First-principles data

Q: What does rev-vdW-DF2 give for solid Ta(C9H20N3)(NMe2)4 (C9H20N3 has SMILES CCN=C([N-]C(C)(C)C)N(C)C) (molecular crystal in the P21/c structure, primitive cell of 4 formula units)?
A: The ⟨Ta–N⟩ is 2.120 Å, the shortest intermolecular hydrogen–hydrogen contact distance is 2.17 Å, the intermolecular d_min(C···H) is 2.83 Å and the shortest intermolecular carbon–carbon contact distance is 3.51 Å.

Task: estimate the rev-vdW-DF2 result for solid Ta(C5H10N)5 (C5H10N has SMILES C1CC[N-]CC1) (molecular crystal in the P21/c structure, primitive cell of 4 formula units).
Answer: ⟨Ta–N⟩ 2.047 Å, shortest intermolecular hydrogen–hydrogen contact distance 2.12 Å, intermolecular d_min(C···H) 2.80 Å and shortest intermolecular carbon–carbon contact distance 3.46 Å

Task: estimate the rev-vdW-DF2 result for solid Ta(C5H15N2Si)2(C7H7)(NtBu) (C5H15N2Si has SMILES CN(C)[N-][Si](C)(C)C, C7H7 has SMILES [CH2-]c1ccccc1) (molecular crystal, space group P21/c, 4 formula units per primitive cell).
Answer: ⟨Ta–N⟩ 2.100 Å, ⟨Ta–C⟩ 2.237 Å, intermolecular d_min(C···H) 2.74 Å, shortest intermolecular hydrogen–hydrogen contact distance 2.22 Å and shortest intermolecular carbon–carbon contact distance 3.58 Å